DFT results

* Hf2SnS4Se2 (Cm), 2D slab, 2-layer slab: rev-vdW-DF2 (remark: doubtful) ionization potential 6.15 eV
* Sc2CSe (R3m), (11-20) surface, 5.6 Å film: HSE06 hybrid DFT calculated Eg 1.57 eV
* B2 ScIr (Pm-3m), (110) surface, 13.5 Å film: r2SCAN meta-GGA surface energy γ 1.99 J m⁻²
* LaNi2In (P6_3/mmc), yttrium atom occupying a lanthanum lattice site, 1 out of 8: HSE12 DOS within ~0.4 eV of EF 0.475 states/eV per atom
* Ca3Mg4La (P4/mmm), neutral missing magnesium atom (next to 4 Ca and 4 La), 32-atom supercell, referenced to the pure elements: SevenNet-l3i5 (machine-learned potential) defect formation enthalpy ΔHf 0.60 eV
* SiGeO4 (Cmmm), antimony atom occupying a silicon lattice site, 1 out of 4: r2SCAN meta-GGA (remark: doubtful: it includes the strain energy of another functional's geometry) ΔE_sub 6.65 eV
* Ba3LaS4 (P2/c): GGA-PBEsol cell volume per atom 29.4 Å^3/atom
* Pd3Ag13 (Amm2), platinum atom occupying a silver lattice site (site 4 of 7), 1 out of 26: r2SCAN meta-GGA unit-cell parameter a 8.147 Å, b lattice parameter 8.014 Å, unit-cell parameter c 8.174 Å, average bond length at the dopant site (12 nearest neighbors) 2.859 Å, change in cell volume per atom -0.423 %
* In2AlGa3As4Sb2 (P1): TASK me* 0.07 mₑ
* Hf6GaP2(10-10) surface (P-62m), 6.2 Å thick film: HISS (remark: doubtful: it includes the strain energy of another functional's geometry) surface energy γ 2.00 J m⁻²
* Sr2Mg3CdSb2Bi2 (Cm): PET-OMat-S (machine-learned potential) modulus of rigidity (Hill average) 20.04 GPa, Young's modulus E in the Hill approximation 50.49 GPa, largest normal-mode wavenumber at the simulation cell's Brillouin-zone center 241.2 1/cm, mixing energy relative to SrMg2SbBi and SrCd2SbBi in the P3m1 structure -2.505 meV per atom, Hill-averaged Poisson ratio 0.260, speed of sound (longitudinal, polycrystalline) 3.405 km/s
* Cu4CoSi2S7 (C2): MS1 (remark: not the ground state) calculated Eg 0.66 eV
* ZrIn3 (I4/mmm): r2SCAN meta-GGA unit-cell parameter a 4.255 Å, unit-cell parameter c 9.885 Å; vs observed: a = 4.238, c = 9.786 Å (D022)
* ZnCd3Hg2S6 (P1): Stillinger-Weber (force field) aggregate shear-wave velocity VS 2.353 km/s, Debye temperature from elastic constants 270.8 K
* CdZnS2 (I-4m2), indium atom occupying a zinc lattice site, 1 out of 8: HSE06 hybrid DFT calculated max. energy gap near EF 1.921 eV, calculated energy gap between occupied and unoccupied states 0.000 eV
* MgCo2V2O8 (C2/m), tin atom occupying a vanadium lattice site, 1 out of 4: PBEsol+U total spin magnetic moment of the cell 13 μB, maximum spin magnetic moment on a single atom 2.861 μB
* Hf6Zn7(10-11) surface (R-3m), 8.8 Å thick film: SevenNet-0 (machine-learned potential) surface energy γ 1.59 J m⁻²
* 3R-calcium digermanide: r2SCAN meta-GGA DOS within ~0.2 eV of EF 0.158 states/eV per atom, avg. Fermi velocity vF 4.320 10⁵ m/s
* ScHfIr2(110) surface (P4/mmm), 4.4 Å thick film: GGA-PBEsol surface energy γ 1.89 J m⁻²
* SrCuNiP2(100) surface (I-4m2), 12.0 Å thick film: r2SCAN meta-GGA DOS within ~0.2 eV of EF 0.369 states/eV per atom
* Ba3Ti2O6 (I4/mmm), (101) surface, 7.8 Å film: HSE06 hybrid DFT work function 2.22 eV
* SrHfB2C2(11-20) surface (P-3m1), 5.9 Å thick film: GGA-PBEsol surface energy γ 1.41 J m⁻²
* Ca3MgPd8 (Cm): HISS DOS within ~0.4 eV of EF 0.330 states/eV per atom
* TiMnS4 (C2/m): HSE06 hybrid DFT calculated Eg 0.00 eV
* Heusler MnFe2Al (Fm-3m), (110) surface, 6.0 Å film: PET-OMat-S (machine-learned potential) (remark: not the ground state) surface energy γ 2.36 J m⁻²
* ZrNbMoN3 (P-3m1), titanium atom occupying a molybdenum lattice site, 1 out of 8: HSE06 hybrid DFT DOS within ~0.4 eV of EF 0.307 states/eV per atom
* LaRuIn4 (Pmma): N12 DOS within ~0.4 eV of EF 0.505 states/eV per atom
* Cu3Al (Pmmn), magnesium atom occupying an aluminum lattice site, 1 out of 8: r2SCAN meta-GGA unit-cell parameter a 4.201 Å, b lattice parameter 5.163 Å, unit-cell parameter c 4.481 Å, average bond length at the dopant site (12 nearest neighbors) 2.623 Å, change in cell volume per atom 0.844 %
* Pd5Zn (P-62m): r2SCAN meta-GGA DOS within ~0.4 eV of EF 1.218 states/eV per atom
* Pd5AuAl6 (P2/m), neutral antisite gold on the palladium sublattice (site 2 of 3), 24-atom supercell, referenced to the pure elements: MS-PBEl (remark: doubtful: it includes the strain energy of another functional's geometry) defect formation enthalpy ΔHf 1.02 eV
* RuCoNiAl (I-4m2): r2SCAN meta-GGA (remark: doubtful: it includes the strain energy of another functional's geometry) heat of formation -0.21 eV atom⁻¹
* Cs2RuO2Cl4 (I4/mmm), (101) surface, 11.6 Å film: r2SCAN+rVV10 ionization potential 6.30 eV